DFT results

| Crystal | Symmetry | Case | Theory | Remark | Result |
|---|---|---|---|---|---|
| amorphous InGaO_x (In/Ga = 1/5) | - | Ga atom (bonded to 4 O; 2.31 Å from the defect) at interstitial H (charge -1; as a hydroxyl; nearest metals Ga at 2.2 Å, Ga at 2.3 Å, In at 2.7 Å, Ga at 3.3 Å and Ga at 3.6 Å) | r²SCAN | not checked against measurements; a learned potential made the glass; the structure isn't a minimum in HSE06; it may ionize in a larger cell; metals trap two of the electrons, and in HSE06 such forms are almost never as stable as charge +1; without the cell's charged background, about 0.2 eV higher per unit of positive charge; with the core hole its sign may differ | initial-state Ga 1s core-level shift (CLS) from the mean Ga binding energy in the defect-free film 0.03 eV; initial-state gallium 1s core-electron binding energy minus that of the same atom without the defect 0.01 eV |
| θ-Al2O3 | C2/m, #12 | gallium replacing aluminum neighboring hydrogen in an interstitial position (Ga_Al–H_i), charge 0, spin 1/2, on the Al site with 4 O at a mean 1.77 Å, about C1 symmetry, nucleus: H with 1 O at 1.49 Å, part of the defect and with the most spin | PBEsol on HSE06 geometries | this charge is never the stable one | isotropic hyperfine constant a of the ¹H nucleus 783 MHz; electron–nuclear dipolar coupling A_dip of ¹H (A∥ = A_iso + 2A_dip) 7.85 MHz; spin-up minus spin-down electron count in the atom's Voronoi cell 0.471 electrons |